Computed values

* Li2CaSiO4 in I-42m, (101) surface: DFT-r2SCAN surface energy 1.17 J/m2
* Sb2AsS2 in C2/m, monoclinic: DFT-HSE06 calculated band gap 0.64 eV
* PbMn2F6 in P-31m, trigonal: DFT-r2SCAN largest atomic moment 4.24 μB, magnetisation 0.00 T, lead of parallel spins over the best other order -1 meV per magnetic atom
* Ca4Se3Cl2 in C2/m: DFT-HSE06 calculated least direct gap 4.03 eV
* Mo2C in Pbcn: DFT-r2SCAN volume 12.4 Å³/atom
* orthorhombic perovskite SrZrO3 in Pnma, orthorhombic, gap: G0W0: the Bethe-Salpeter equation (on r2SCAN's bands) binding energy of the lowest singlet exciton by the Bethe-Salpeter equation 0.618 eV, height of the first bright exciton above the lowest singlet 209 meV, separation of the lowest singlet from the first that isn't dark 209 meV, total oscillator strength of the first bright exciton 0.43 per nm³, best-polarised oscillator strength of the first bright exciton 1.3 per nm³, height of the lowest singlet exciton above the lowest triplet 20.0 meV
* Lu3Fe2Si3 in Cmcm: DFT-r2SCAN energy of formation -0.65 eV/atom
* MnCo in P4/mmm: DFT-r2SCAN shear modulus 89 GPa, Young's modulus 223 GPa
* Ba3Gd2O7 in I4/mmm, tetragonal, (103) surface: DFT-r2SCAN surface energy 0.64 J/m2
* reidite (ZrSiO4) in I41/a, tetragonal: DFT-r2SCAN bulk modulus 246 GPa; vs measured: ZrSiO4 (phase not stated): bulk modulus 228 GPa
* Ga2SiS in I-42d, tetragonal: DFT-r2SCAN energy of formation -0.34 eV/atom
* ilmenite CdSnO3 in R-3, rhombohedral: derived from AFQMC on cohesion (with the RPA's size correction) correlation contribution to the cohesive energy 1.98 eV per atom
* NaBaAlH6 in F-43m, cubic: DFT-r2SCAN bulk modulus 32 GPa
* Ca3PI3 in I4132, cubic: DFT-r2SCAN net moment 0.00 μB/atom
* BaVF6 in P-1, triclinic: r2SCAN+U (remark: the magnetic order is undecided) largest atomic moment 0.77 μB, magnetisation 0.10 T, lead of parallel spins over the best other order 0.0 meV per magnetic atom
* Sc3Au4Zn2 in Amm2, orthorhombic: r2SCAN, Reuss's bound at 300 K Reuss bulk modulus at 300 K by r2SCAN 101.0 GPa
* Ca4AsCl5 in C2/m, monoclinic, (401) surface: DFT-r2SCAN (remark: may be polar) surface energy 0.35 J/m2
* LaAu in Pnma, orthorhombic: DFT-r2SCAN shear modulus 18 GPa, Young's modulus 51 GPa
* Fe2GaO2(BO3) in Pbam, orthorhombic: r2SCAN+U shear modulus 59.6 GPa, Young's modulus 161 GPa
* YCr2B6 in Immm, orthorhombic, no spin: DFT-r2SCAN calculated band gap 0.00 eV
* HfVF6 in Fm-3m, cubic: DFT-r2SCAN (remark: the magnetic order is undecided) net moment 0.38 μB/atom
* rock-salt YAs in Fm-3m: DFT-r2SCAN bulk modulus 82 GPa
* Tl2O3 in Ia-3, cubic: DFT-r2SCAN shear modulus 34 GPa, Young's modulus 94 GPa
* MnFe4 in Fmmm, orthorhombic: PBEsol+DMFT at 600 K with a fixed double counting, paramagnetic paramagnet's gap by DMFT 0.0 eV, largest instantaneous local moment along one axis by DMFT 3.16 μB, paramagnet's largest lasting local moment along one axis by DMFT 2.74 μB